| crystal | case | functional | remark | mean electronic polarisability at zero frequency [Å^3] |
|---|---|---|---|---|
| gaseous PdO(OH) | name: hydroxooxopalladium | ωB97M-V without VV10//ωB97X-D3(BJ) | not checked against measurements | 7.01 |